Simulation summary

PBEsol gives Pd at the Σ3 (112)[1-10] symmetric tilt grain boundary of bcc Mo (one solute atom per 0.73 nm²) (remark: only its sign in r2SCAN was checked against measurements) a Rice-Wang change in the work of separation per solute atom (negative if embrittling) (solute left where the cleavage finds it) of -0.82 eV.
PBEsol predicts that Mn-doped Σ11 (332)[1-10] symmetric tilt grain boundary in fcc Cu (one solute atom per 1.20 nm²) (remark: only its sign in r2SCAN was checked against measurements) has a Rice-Wang change in the work of separation per solute atom (negative if embrittling) (solute at its most stable site on either fracture surface) of 0.18 eV.